DFT results

[time-dependent LDA] Si: energy loss at the strongest EEL peak by time-dependent density functional theory = 16.7 eV
[time-dependent r2SCAN] LuYMgS4 in Imma: energy loss at the strongest EEL peak by time-dependent density functional theory = 18.2 eV